a (100)-oriented ZnPt2Sc surface in I-4m2 (3.8-Å-thick slab) was studied in PBEsol, where its E_vac − E_F equals 3.59 eV.
Within PBEsol, a (100)-oriented BiZnBaSb surface in I4/mmm (9.1-Å-thick slab) is found to have an E_vac − E_F of 3.62 eV.